compound  symmetry  functional  result
ordered K1.5Li0.5BeH4  P-3m1  HSE06 hybrid DFT  calculated band gap 5.7 eV
RaSrAm2O6  P21/m  r2SCAN meta-GGA  average volume per atom 16 Å³ per atom
Ti2Mo3Si4  Pnma  r2SCAN meta-GGA  distance between the nearest molybdenum and silicon atoms 2.43 Å; Si–Si nearest-neighbor distance 2.43 Å; distance between the nearest titanium and silicon atoms 2.63 Å
La2Zn3Ge4  Cmce  r2SCAN meta-GGA  germanium 4s occupation number per atom 1.5; centroid of the occupied Ge 4s PDOS (EF = 0) -8.21 eV; germanium 4p occupation number per atom 3.1; centroid of the occupied Ge 4p PDOS (EF = 0) -2.48 eV
Na4IrO5  P-1  r2SCAN shifted to the HSE06 gap  calculated offset of the absorption onset above the band gap 0.03 eV; direct absorption onset at α = 10 μm⁻¹ 2.32 eV; linear absorption coefficient (direct transitions, 589 nm) 0.00 per μm; theoretical maximum power conversion efficiency of a 0.5 μm thick solar cell from direct absorption 17.0 %
HoAu  Pm-3m  r2SCAN meta-GGA  holmium 5d occupation number per atom 2.2; centroid of the occupied Ho 5d PDOS (EF = 0) -2.80 eV; gold 5d occupation number per atom 9.6; centroid of the occupied Au 5d PDOS (EF = 0) -5.15 eV
Sc2Ir5GaSi2  P4/mbm  r2SCAN meta-GGA  reflectance (λ = 450 nm) 45 %; reflectance (λ = 550 nm) 52 %; reflectance (λ = 633 nm) 56 %; reflectance (λ = 650 nm) 57 %
RhIrZn4Ge2  P-6m2  r2SCAN meta-GGA  CIELAB lightness L* 74; a* value 0.00; CIE b* -5; C* 5